Compound & Symmetry & Case & Functional & Work function [eV] \\
\hline
SrCaTl intermetallic & #62 & (2 0 1) slab & PBEsol & 2.83 \\
Sc$_5$P$_4$Se & #87 & (3 1 0) slab & r²SCAN & 3.78 \\
yttrium mercury telluride (Y$_4$HgTe$_3$) & #65 & (2 0 1) slab & r²SCAN+rVV10 & 3.29 \\
YCoSn & Pnma & (101) surface & r²SCAN & 3.35 \\
BaRhSn$_4$ intermetallic & #51 & (1 0 0) slab & r²SCAN & 4.06 \\
Zr2InN & P63/mmc & (10-11) surface & r²SCAN & 3.81 \\
Nb$_2$Zr$_2$C$_3$N & #166 & (01-18) slab & r²SCAN & 3.07 \\
A15 V3Ir & Pm-3n & (310) surface & r²SCAN & 4.34 \\